Q: What does r2SCAN give for an In atom (neighbours O at 2.12, 2.17, 2.21, 2.32 and 2.35 Å; H at 1.87 Å; nearest metal Zn at 3.04 Å; 1.87 Å from the defect) at an O vacancy holding one H (charge 0; as H on metal; the missing O was bonded to 1 In, 1 Ga and 1 Zn; nearest metals In at 1.9 Å, Zn at 2.0 Å, Ga at 2.3 Å, In at 2.8 Å and In at 3.5 Å) in InGaZnO4 with an amorphous structure (remark: a learned potential made the glass; it may ionize in a larger cell; this form is never the stable one in HSE06)?
A: The l = 0 component of the spin population in the atom's PAW augmentation sphere is 0.021 electrons, the spin-up minus spin-down p occupancy of the atom's PAW sphere is 0.020 electrons and the d contribution to the atomic spin moment inside the PAW sphere is 0.006 electrons.